The metal with the most spin at an O vacancy (charge +1) in amorphous mixed oxide of indium, gallium and zinc in the atomic proportions 1:3:2 was studied in r2SCAN (remark: not checked against measurements; a learned potential made the glass; this method's Ga and In couplings were 30 to 70% too small in two measured radicals; the isotropic part lacks core polarization; such forms are almost never the stable ones; some sites may ionize in a larger cell), where its isotropic ¹¹⁵In hyperfine coupling (mean over 10 sites where that is In) equals 3365 MHz, its isotropic ¹¹⁵In hyperfine coupling (lowest of 10 sites where that is In) equals 2252 MHz, its isotropic ¹¹⁵In hyperfine coupling (highest of 10 sites where that is In) equals 4822 MHz, its scatter (1σ) of the isotropic ¹¹⁵In hyperfine coupling (over 10 sites where that is In) equals 856 MHz, its isotropic ¹¹⁵In hyperfine coupling (mean over the 5 sites where it's bonded to 4 O) equals 3830 MHz and its isotropic ¹¹⁵In hyperfine coupling (mean over the 4 sites where it's bonded to 5 O) equals 2882 MHz.
Within r2SCAN, an In atom (neighbours O at 2.07, 2.17, 2.18, 2.19 and 2.40 Å; H at 1.91 Å; nearest metal Zn at 3.05 Å; 1.91 Å from the defect) at interstitial H (charge 0; as H on metal; nearest metals In at 1.9 Å, Ga at 2.0 Å, Zn at 2.4 Å, In at 3.5 Å and Zn at 3.6 Å) in amorphous mixed oxide of indium, gallium and zinc in the atomic proportions 3:1:1 (remark: a learned potential made the glass; the structure isn't a minimum in HSE06; this method's Ga and In couplings were 30 to 70% too small in two measured radicals; the isotropic part lacks core polarization; this form is never the stable one in HSE06) is found to have an isotropic ¹¹⁵In hyperfine coupling of -259 MHz, a principal ¹¹⁵In hyperfine value (smallest in size) of -224 MHz, a principal ¹¹⁵In hyperfine value (middle in size) of -275 MHz and a principal ¹¹⁵In hyperfine value (largest in size) of -279 MHz.
An In atom (neighbours O at 2.11, 2.13, 2.16, 2.19 and 2.19 Å; nearest metal Zn at 2.93 Å; 2.36 Å from the defect) at an O vacancy (charge +1; the missing O was bonded to 2 In and 2 Zn; nearest metals In at 1.9 Å, Zn at 2.1 Å, In at 2.4 Å, Zn at 2.5 Å and Zn at 3.5 Å) in amorphous mixed oxide of indium, gallium and zinc in the atomic proportions 2:1:3 was studied in HSE06 on r2SCAN geometries (remark: not checked against measurements; a learned potential made the glass; this method's Ga and In couplings were 30 to 70% too small in two measured radicals; the isotropic part lacks core polarization; this form is never the stable one in HSE06), where its isotropic ¹¹⁵In hyperfine coupling equals 67.8 MHz, its principal ¹¹⁵In hyperfine value (smallest in size) equals 60.3 MHz, its principal ¹¹⁵In hyperfine value (middle in size) equals 61.9 MHz and its principal ¹¹⁵In hyperfine value (largest in size) equals 81.1 MHz.
An In atom (neighbours O at 2.06, 2.06, 2.21, 2.23 and 2.23 Å; nearest metal Zn at 3.14 Å; 5.02 Å from the defect) at an O vacancy (charge +1; the missing O was bonded to 2 Ga and 1 Zn; nearest metals Ga at 1.6 Å, Ga at 1.8 Å, Zn at 2.0 Å, Zn at 3.1 Å and Ga at 3.7 Å) in a-InGaZnO<sub>4</sub> (low density, 5.24 g/cc) was studied in HSE06 on r2SCAN geometries (remark: not checked against measurements; a learned potential made the glass; this method's Ga and In couplings were 30 to 70% too small in two measured radicals; the isotropic part lacks core polarization; this form is never the stable one in HSE06), where its isotropic ¹¹⁵In hyperfine coupling equals 38.3 MHz, its principal ¹¹⁵In hyperfine value (smallest in size) equals 35.9 MHz, its principal ¹¹⁵In hyperfine value (middle in size) equals 36.2 MHz and its principal ¹¹⁵In hyperfine value (largest in size) equals 42.8 MHz.
An In atom (neighbours O at 2.00, 2.08, 2.08, 2.09 and 2.64 Å; nearest metal Ga at 3.10 Å; 6.16 Å from the defect) at an O vacancy (charge +1; the missing O was bonded to 3 Ga; nearest metals Ga at 1.7 Å, Ga at 2.7 Å, Ga at 2.7 Å, Ga at 3.2 Å and Ga at 3.3 Å) in non-crystalline In-Ga oxide of metal composition In:Ga = 1:5 was studied in r2SCAN (remark: not checked against measurements; a learned potential made the glass; this method's Ga and In couplings were 30 to 70% too small in two measured radicals; the isotropic part lacks core polarization; this form is never the stable one in HSE06), where its isotropic ¹¹⁵In hyperfine coupling equals 38.8 MHz, its principal ¹¹⁵In hyperfine value (smallest in size) equals 38.5 MHz, its principal ¹¹⁵In hyperfine value (middle in size) equals 38.8 MHz and its principal ¹¹⁵In hyperfine value (largest in size) equals 39.0 MHz.
Within r2SCAN, an In atom (neighbours O at 2.12, 2.18, 2.26, 2.27, 2.31 and 2.37 Å; nearest metal In at 3.26 Å; 5.87 Å from the defect) at an O vacancy holding one H (charge 0; as H on metal; the missing O was bonded to 2 In and 1 Ga; nearest metals Ga at 1.9 Å, In at 2.2 Å, In at 2.3 Å, In at 3.4 Å and In at 3.5 Å) in non-crystalline In-Ga oxide of metal composition In:Ga = 2:1 (remark: not checked against measurements; a learned potential made the glass; this method's Ga and In couplings were 30 to 70% too small in two measured radicals; the isotropic part lacks core polarization; this form is never the stable one in HSE06) is found to have an isotropic ¹¹⁵In hyperfine coupling of 50.7 MHz, a principal ¹¹⁵In hyperfine value (smallest in size) of 49.9 MHz, a principal ¹¹⁵In hyperfine value (middle in size) of 50.0 MHz and a principal ¹¹⁵In hyperfine value (largest in size) of 52.1 MHz.
An In atom (neighbours O at 2.04, 2.13, 2.14 and 2.15 Å; nearest metal Ga at 2.90 Å; 1.95 Å from the defect) at an O vacancy (charge +1; the missing O was bonded to 1 In, 1 Ga and 1 Zn; nearest metals Ga at 1.7 Å, In at 2.0 Å, Zn at 2.3 Å, In at 3.2 Å and Zn at 3.4 Å) in amorphous In-Ga-Zn oxide (In:Ga:Zn = 4:2:3) was studied in LAK on r2SCAN geometries (remark: not checked against measurements; a learned potential made the glass; the isotropic part lacks core polarization; this form is never the stable one in HSE06), where its isotropic ¹¹⁵In hyperfine coupling equals 656 MHz, its principal ¹¹⁵In hyperfine value (smallest in size) equals 603 MHz, its principal ¹¹⁵In hyperfine value (middle in size) equals 605 MHz and its principal ¹¹⁵In hyperfine value (largest in size) equals 759 MHz.
An In atom (neighbours O at 2.04, 2.10, 2.17, 2.26, 2.37 and 2.41 Å; nearest metal Ga at 2.96 Å; 5.94 Å from the defect) at an O vacancy holding one H (charge 0; as H on metal; the missing O was bonded to 2 In and 1 Ga; nearest metals Ga at 1.8 Å, In at 2.2 Å, In at 2.3 Å, Ga at 3.0 Å and Ga at 3.4 Å) in non-crystalline In-Ga oxide of metal composition In:Ga = 1:2 was studied in HSE06 on r2SCAN geometries (remark: not checked against measurements; a learned potential made the glass; this method's Ga and In couplings were 30 to 70% too small in two measured radicals; the isotropic part lacks core polarization; this form is never the stable one in HSE06), where its isotropic ¹¹⁵In hyperfine coupling equals 48.9 MHz, its principal ¹¹⁵In hyperfine value (smallest in size) equals 47.6 MHz, its principal ¹¹⁵In hyperfine value (middle in size) equals 47.7 MHz and its principal ¹¹⁵In hyperfine value (largest in size) equals 51.4 MHz.
Within HSE06 on r2SCAN geometries, an In atom (neighbours O at 2.09, 2.13, 2.15, 2.19, 2.24 and 2.47 Å; nearest metal In at 3.27 Å; 5.08 Å from the defect) at an O vacancy (charge +1; the missing O was bonded to 4 In; nearest metals In at 2.0 Å, In at 2.3 Å, In at 2.4 Å, In at 2.8 Å and In at 4.0 Å) in amorphous form of In<sub>2</sub>O<sub>3</sub> (remark: not checked against measurements; a learned potential made the glass; it may ionize in a larger cell; this method's Ga and In couplings were 30 to 70% too small in two measured radicals; the isotropic part lacks core polarization; this form is never the stable one in HSE06) is found to have an isotropic ¹¹⁵In hyperfine coupling of 105 MHz, a principal ¹¹⁵In hyperfine value (smallest in size) of 99.0 MHz, a principal ¹¹⁵In hyperfine value (middle in size) of 100 MHz and a principal ¹¹⁵In hyperfine value (largest in size) of 115 MHz.
An In atom (neighbours O at 2.08, 2.13, 2.14 and 2.19 Å; nearest metal Zn at 3.09 Å; 1.88 Å from the defect) at an O vacancy (charge +1; the missing O was bonded to 4 In; nearest metals In at 1.9 Å, In at 2.1 Å, In at 2.5 Å, Zn at 2.9 Å and In at 2.9 Å) in non-crystalline In-Zn oxide of metal composition In:Zn = 1:2 was studied in LAK on r2SCAN geometries (remark: not checked against measurements; a learned potential made the glass; it may ionize in a larger cell; the isotropic part lacks core polarization; this form is never the stable one in HSE06), where its isotropic ¹¹⁵In hyperfine coupling equals 876 MHz, its principal ¹¹⁵In hyperfine value (smallest in size) equals 840 MHz, its principal ¹¹⁵In hyperfine value (middle in size) equals 847 MHz and its principal ¹¹⁵In hyperfine value (largest in size) equals 941 MHz.
Within LAK on r2SCAN geometries, an In atom (neighbours O at 2.09, 2.11, 2.11, 2.16 and 2.22 Å; nearest metal Zn at 2.96 Å; 4.81 Å from the defect) at an O vacancy holding one H (charge 0; as H on metal; the missing O was bonded to 1 Ga and 2 Zn; nearest metals Ga at 1.8 Å, Zn at 1.9 Å, Zn at 2.1 Å, Zn at 3.2 Å and Zn at 3.2 Å) in amorphous In-Ga-Zn oxide (In:Ga:Zn = 1:1:4) (remark: not checked against measurements; a learned potential made the glass; the isotropic part lacks core polarization; this form is never the stable one in HSE06) is found to have an isotropic ¹¹⁵In hyperfine coupling of 70.5 MHz, a principal ¹¹⁵In hyperfine value (smallest in size) of 67.3 MHz, a principal ¹¹⁵In hyperfine value (middle in size) of 67.7 MHz and a principal ¹¹⁵In hyperfine value (largest in size) of 76.3 MHz.
Within LAK on r2SCAN geometries, an In atom (neighbours O at 2.07, 2.08, 2.15, 2.17 and 2.31 Å; nearest metal Zn at 2.92 Å; 3.84 Å from the defect) at an O vacancy (charge +1; the missing O was bonded to 2 In and 2 Zn; nearest metals In at 1.8 Å, In at 2.3 Å, Zn at 2.5 Å, Zn at 2.9 Å and Zn at 2.9 Å) in amorphous In-Zn oxide (In:Zn = 1:3) (remark: not checked against measurements; a learned potential made the glass; it may ionize in a larger cell; the isotropic part lacks core polarization; this form is never the stable one in HSE06) is found to have an isotropic ¹¹⁵In hyperfine coupling of 80.0 MHz, a principal ¹¹⁵In hyperfine value (smallest in size) of 79.0 MHz, a principal ¹¹⁵In hyperfine value (middle in size) of 80.0 MHz and a principal ¹¹⁵In hyperfine value (largest in size) of 82.0 MHz.